{"compound": "orthorhombic AlFeMn2Ta2", "space_group": "Cmcm, #63", "method": "HSE", "calculated band gap [eV]": 0.00}